Calculated properties

[r²SCAN on r²SCAN+rVV10 geometries] aminated monoclinic HfO2(001), with 3.8 bridging NH2 and 3.8 bridging OH per nm², F atom (bonded to Hf of the surface; accepting an H bond from N; one of 2 alike) of reacted XeF2 (split into Xe (with no bond to the surface) and 2 × F (on Hf)), coverage 0.95 per nm² (remark: the surface is metastable, as it has a lower form; other products may be lower): ground-state partial charge on F from Bader analysis = -0.76 e, Bader charge of F with the core hole (hole charge included) = -0.01 e, screening electrons gained by the adsorbate with the core hole (Bader count, which overstates charge transfer) = 0.22, max–min spread in initial-state F 1s chemical shifts among like atoms = 0.17 eV
[r²SCAN ΔSCF on r²SCAN+rVV10 geometries] OH-covered β-Ga2O3(010) (terminal hydroxyl density 5.8 nm⁻², bridging hydroxyl density 5.8 nm⁻²), Ta atom (in C8H24N4Ta; bonded to 4 N, and to O of the surface) of the adsorbed product of the step O-H* + Ta(NMe2)5 → O-Ta(NMe2)4* + HNMe2, surface concentration Γ = 0.73 nm⁻² (remark: its lab check passed, but had no case like this; its calibration, in a metal, may not carry over; the product may have lower forms; less sure for a transition metal in a compound): Ta 4f7/2 binding energy (referenced to the vacuum level of the adsorbate-free surface, calibrated to one measured line) = 29.21 eV
[HISS] interstitial Cl near the interface of amorphous Al2O3 on amorphous InGa3Zn2O8, 1.3 Å into the amorphous InGa3Zn2O8 from interface 2, bonded to 1 Ga + 1 In + 1 Zn at charge +1, bonded to 1 Ga + 1 Zn at charge -1, Fermi level at the VBM of amorphous InGa3Zn2O8, against Cl2 molecules (remark: one site in one model; includes a wider rearrangement of the stack; the defect moves or rebonds away from this site; not converged with the cell's size; not checked against measurements): formation energy (q = +1) = -1.41 eV
[r2SCAN] zinc-blende InP [F-43m], Cd-P pair (Cd_In–P_In), charge -1, C1 symmetry, local vibrational mode: the 2nd highest of 10: ν_harm = 391 cm^-1, harmonic frequency calculated in the 64-atom host supercell with one k-point = 392 cm^-1
[r²SCAN on HSE06 geometries] 4H-SiC [P63mc], N on C's site next to Ti on Si's site, 4H polytype, charge 0, spin 1/2, on the hexagonal site of C and the quasi-cubic site of Si, about Cs symmetry, nucleus: C with 3 Si at 1.85 Å and 1 Ti at 2.13 Å, 2.13 Å from the atom with the most spin: local spin population from Voronoi analysis = 0.016 electrons
[RPBE on rescaled r²SCAN geometries] Ni2Al3 [P-3m1], free-standing 0.76 nm thick (10-10) film, 7 atomic layers, both faces Al-terminated, 300 K, current along [1-210] (remark: not checked against measurements): width-normalised ballistic conductance for a chemical potential shift of -0.2 eV = 4.14 G₀/nm, width-normalised ballistic conductance for a chemical potential shift of -0.1 eV = 4.09 G₀/nm, width-normalised ballistic conductance for a chemical potential shift of +0.1 eV = 5.03 G₀/nm, width-normalised ballistic conductance for a chemical potential shift of +0.2 eV = 5.80 G₀/nm
[LAK on r²SCAN geometries] a-InGaZnO (In:Ga:Zn = 5:1:3), Zn atom (bonded to 4 O; 2.68 Å from the defect) at interstitial H (charge -1; as H on metal; nearest metals In at 1.8 Å, In at 1.9 Å, Zn at 2.7 Å, Zn at 3.4 Å and In at 3.4 Å) (remark: such values missed their lab check; a learned potential made the glass; usually not the lowest form at this charge; includes a lasting rearrangement of the glass): QCC C_Q for Zn-67 = 17.8 MHz
[r²SCAN on r²SCAN+rVV10 geometries] unsupported (100) nanosheet comprising 8 cationic layers of t-Hf0.5Zr0.5O2 (P42/nmc), Miller indices referred to a 3.6 × 3.6 × 5.2 Å cell, alternating Hf and Zr planes, 1 O each replaced by 2 Cl per surface per 37 Å² cell (remark: not checked against measurements): surface energy γ (mean of both faces, relative to the crystal and free HCl and H2O at 0 K) = 0.51 J m-2, energy measured from bulk monoclinic (P21/c) and reservoirs of free HCl and H2O at 0 K = 260.7 meV per cation, total energy of the corresponding bulk phase relative to the bulk m-phase (P21/c) = 113.7 meV per cation, absolute electrostatic potential energy difference between the vacuum regions on either side of the slab = 0.00 eV
[ωB97M-V/C-PCM//B3LYP-D4] Si-H bond scission in SiH2(NH2)-H by OH⁻ in aqueous solution, as a model of hydrogen-rich nitride or polysilazane, associative attack at 1 molar etchant, with 3 more water molecules included explicitly (remark: this method missed its lab check; the change with temperature is unreliable): log10 of the per-bond transition state theory rate in s⁻¹ at 80 °C in 1 M etchant = 4.9
[r2SCAN] amorphous ternary oxide containing gallium and zinc in a mole ratio of 1 to 5, O atom (bonded to 1 Ga and 3 Zn; 2.82 Å from the defect) at interstitial H (charge -1; as H on metal; nearest metals Zn at 1.6 Å, Zn at 1.7 Å, Zn at 2.7 Å, Zn at 2.9 Å and Zn at 3.0 Å) (remark: not checked against measurements; a learned potential made the glass; usually not the lowest form at this charge; includes a lasting rearrangement of the glass; without the cell's charged background, about 0.2 eV higher per unit of positive charge; with the core hole its sign may differ): initial-state O 1s core-level binding energy shift relative to the O average in the defect-free film = 0.17 eV, initial-state ΔBE(O 1s) vs. the same atom without the defect = 0.03 eV
[r²SCAN ΔSCF on r²SCAN+rVV10 geometries] bare Cu(111), C atom (bonded to H, 2 C and Sc, and to Cu of the surface) of intact adsorbed ScCp3, coverage 1.14 per nm² (remark: its lab check passed, but had no case like this; partly dissociated, with a bond stretched by over 18%): E_B(C 1s) (E_F = 0, calibrated to one experimental line) = 284.15 eV
[PBEsol ΔSCF on HSE06 geometries] Al2O3 on 4H-SiC(0001), Al atom (bonded to 2 O at 1.77 to 1.94 Å, 1 C at 1.98 Å and 1 Al at 2.62 Å; 1.5 Å from the defect's centre; 1.2 Å into the amorphous Al2O3 from the interface at the C face (000-1) of 4H-SiC) at an O vacancy (charge 0; 1.8 Å into the amorphous Al2O3 from the interface at the C face (000-1) of 4H-SiC) in a stack (remark: atoms' shifts narrowly missed their lab check; one small model of the interface; the frozen core made Al's shifts 12% off in test molecules): ΔE_B(Al 2p) relative to the same atom in the defect-free system = -0.53 eV, Al 2p binding-energy shift excluding final-state screening, vs. the same atom with no defect = -0.09 eV, final-state contribution to the Al 2p core-level shift relative to the same atom without the defect = -0.44 eV
[PBEsol] clean (111) surface of rhodium, band of the symmetric C-H stretch of CH3 bonded to Al and Rh (one mode per cell) at the reacting site after the step AlMe3 → AlMe2* + Me*, in-plane cell area of 1.0 nm² (remark: the product may have lower forms): average length of the stretching bonds = 1.111 angstrom
[r²SCAN+rVV10] amorphous Si3N4 with surface concentrations [F] = 4.3 nm⁻² and [NH] = 4.3 nm⁻², etch step (*N)3SiF + CH3F(g) → (*N)2SiF2 + *N(CH3) (CH3F breaking the Si-N back bond), site: Si, initial bonds: F 1.58 Å, N 1.73 Å, N 1.77 Å, N 1.80 Å, bond broken: 1.80 Å, cell area: 1.16 nm² (remark: its edge-sharing tetrahedra may be unusually reactive; one patch of a glass that a learned potential made; one site of one small amorphous model; the surface is metastable, as it has a lower form): final-state length of the newly formed Si–F bond = 1.58 angstrom, final-state length of the newly formed N–C bond = 1.48 angstrom
[transition-state theory on HSE06-D3(BJ)//r²SCAN+rVV10 with a ωB97M-V cluster correction] (0001) surface of α-quartz SiO2 with 9.7 F per nm², etch step (*O)2SiF2 + Cl(g) → (*O)SiClF2 + *O• (Cl• breaking the Si-O back bond, from the Si side), surface area of 1.44 nm² per cell (remark: r2SCAN+rVV10 missed its lab check on barriers; semilocal DFT tends to lower or remove radicals' barriers; without the halogen atom's spin-orbit coupling): log10 of the gas-surface reaction rate per open site in s⁻¹ at 1 Torr and 25 °C, gas phase as the initial state = -22.2, log10 of the gas-surface reaction rate per open site in s⁻¹ at 1 Torr and 250 °C, gas phase as the initial state = -10.7, log10 of the gas-surface reaction rate per open site in s⁻¹ at 1 Torr and 600 °C, gas phase as the initial state = -4.5
[r²SCAN on r²SCAN+rVV10 geometries] bare Si(111), with adatoms and rest atoms (2×2), reacted H2S (split into SH (on Si) and H (on Si)), coverage 0.65 per nm² (remark: the real surface's full reconstruction is left out; other products may be lower): change in vacuum level on adsorption (after minus before) = -0.04 eV
[RPBE//rev-vdW-DF2] elementary step SiH2I2* → SiHI2* + H* on the Ni/Si-terminated NiSi(111) surface precovered by 1.9 Me-amd nm⁻², 1.54 nm² cell, Me-amd: N,N'-dimethylacetamidinate (remark: not checked against measurements; a pose with a barely broken bond is lower; an adsorbed state may be short-lived; it may split as it lands; the layer rearranges into a higher form than its reference, and a lower one may exist; the search may have missed a lower arrangement of the layer): reaction energy with each species adsorbed separately = -1.35 eV
[rev-vdW-DF2 on r²SCAN+rVV10 geometries] one Se atom on free-standing graphene with a divacancy whose 4 rim atoms are replaced by N (remark: barely checked against measurements): binding energy E_b at the lowest-energy site (with respect to the isolated atom, positive for binding) = 1.60 eV
[r²SCAN+rVV10] amorphous GeSe, reaction Ge-Ge + NH3 → Ge-NH2 + H-Ge of one molecule with one Ge-Ge bond, mean over 3 typical bonds (remark: this method missed its lab check on reaction energies; a learned potential made the glass; many such bonds gave no path; at some sites the attacked bond doesn't fully break; at some sites it includes a lasting rearrangement of the glass): reaction energy ΔE referenced to the isolated molecule and the bare glass, negative if favorable = 1.74 eV
[r²SCAN+rVV10] SiMe3(NMe2) adsorbed on bare α-Al2O3(1-102), molecular adsorption, coverage 0.82 nm⁻²: length of the shortest adsorbate-to-surface N-Al bond = 2.06 angstrom, maximum change in Si–N bond length upon adsorption = 0.111 angstrom, maximum change in C–N bond length upon adsorption = 0.045 angstrom, maximum change in Si–C bond length upon adsorption = -0.013 angstrom
[r²SCAN on HSE06 geometries] C [Fd-3m], W on C's site, charge -1, spin 1/2, about D2d symmetry, nucleus: C with 4 C at 1.52 to 1.54 Å, 5.06 Å from the atom with the most spin, mean of 4 alike: local spin population from Voronoi analysis = 0.002 electrons
[r2SCAN] amorphous In-Zn oxide (In:Zn = 1:5), Zn atom (bonded to 4 O; 3.71 Å from the defect) at an O vacancy (charge +2; the missing O was bonded to 2 In and 2 Zn; nearest metals In at 2.2 Å, Zn at 2.2 Å, In at 2.4 Å, Zn at 2.5 Å and Zn at 3.2 Å) (remark: not checked against measurements; a learned potential made the glass; the structure isn't a minimum in HSE06; without the cell's charged background, about 0.2 eV higher per unit of positive charge; with the core hole its sign may differ): initial-state Zn 1s core-level binding energy shift relative to the Zn average in the defect-free film = -0.20 eV, initial-state ΔBE(Zn 1s) vs. the same atom without the defect = 0.27 eV
[LAK on r²SCAN geometries] amorphous ternary oxide containing indium and zinc in a mole ratio of 5 to 1, O atom (bonded to 3 In at 2.06 to 2.22 Å), defect-free quenched configuration #7 (remark: such values missed their lab check; a learned potential made the glass): ¹⁷O quadrupolar coupling constant C_Q = 4.10 MHz
[DLPNO-CCSD(T)/CBS//B3LYP-D4 plus ωB97M-V/SMD solvation] wet-etch step in which aqueous OH⁻ breaks the Si-H bond of the silicon model cluster SiH(SiH3)(OH)-H, associative attack at 1 molar etchant, with 3 more water molecules included explicitly (remark: this method missed its lab check; in ωB97M-V/SMD it lies below a neighboring minimum, so is no barrier from that side): Gibbs free energy of TS3 (H transfer) relative to the separated reactants at 25 °C = 19.5 kJ/mol
[r2SCAN] orthorhombic TiSi [Pnma], Li diffusion via vacancies, Si-site substitution plus Si vacancy, b < c < a cell convention (remark: not checked against measurements; activation energies built on it missed their lab check): activation energy for migration in the [010] direction = 2.47 eV, upper bound on E_m for in-plane migration in (001) = 2.92 eV, upper limit on the migration energy for diffusion in all three dimensions = 3.07 eV, highest saddle-point energy for solute jumps, relative to the most stable solute–vacancy pair = 2.47 eV
[HSE06-D3(BJ)//r²SCAN+rVV10] clean GaAs(110) surface, reaction NH2N(CH3)2(g) → NH2* + N(CH3)2* (dissociative adsorption; NH2 goes to the As atom and N(CH3)2 to the Ga atom) at two bonded surface atoms (bare Ga and bare As), A = 1.35 nm² per surface cell (remark: r2SCAN+rVV10 missed its lab check on barriers; a spin crossing wasn't calculated): activation energy from the adsorbed state = 1.95 eV, ΔE‡ measured from the infinitely separated reactants = 0.44 eV, reverse barrier = 1.68 eV
[r²SCAN+rVV10] wurtzite GaN alloyed with Cr at 4.17% of the cation sites, cell and ions relaxed to zero stress, single Ga46Cr2N48 SQS cell (remark: this method missed its lab check; the gap is narrow, which makes responses unsure): ε_∞,⊥ = 5.74, high-frequency relative permittivity ε_∞ along c = 5.75
[HISS] H_i in a-In-Sn-O (In:Sn = 5:1) (remark: a learned potential made the glass; not checked against measurements; some of its traps are shallow in r2SCAN, and may ionise in a larger cell): standard deviation over samples of the +1/-1 transition level, between each charge's most stable site = 0.27 eV
[rev-vdW-DF2] clean (111) surface of iridium, band of the Ir-H stretch of IrH bonded to 9 Ir (one mode per cell) at the reacting site after the step H2O → OH* + H* (H2O dissociates at a bond to H), in-plane cell area of 1.0 nm² (remark: not checked against measurements; the product may have lower forms): infrared intensity I_⊥ (per cell, field perpendicular to the surface plane) = 3.5 km/mol
[rev-vdW-DF2//r²SCAN+rVV10] sixfold-coordinated site on ScF3(100), reaction Sc* + 3 F* + 2 HNMe2(g) → Sc vacancy + ScF(NMe2)2(g) + 2 HF(g) at a top Sc atom (originally bonded to 6 F), surface area of 1.62 nm² per cell (remark: r2SCAN+rVV10 missed its lab check on which materials etch; includes a rearrangement of the surface; the vacancy's form may be peculiar to r2SCAN+rVV10): energy of the overall reaction per atom removed = 6.84 eV
[HSE06] F adatom on freestanding 1L-WSe2 (2H, biaxial strain ε = +4%) (remark: not checked against measurements): binding energy of the free neutral atom to the sheet (positive if bound) = 1.24 eV
[optB88-vdW//rev-vdW-DF2] dissociation SiH2Cl2* → SiH2Cl* + Cl* on the mixed Ru/Si-terminated RuSi(110) surface (CsCl structure) precovered with 16.5 Ru atoms per nm², in-plane cell area 0.97 nm² (remark: the same calculation in rev-vdW-DF2 missed its lab check on clean surfaces' barriers; the surface itself rearranges; the program warned about an electronic state; a lower path, on which other bonds change too, may exist; the path may rise further; only an estimate, as no saddle converged): apparent activation barrier, referenced to the gas-phase reactant = -0.32 eV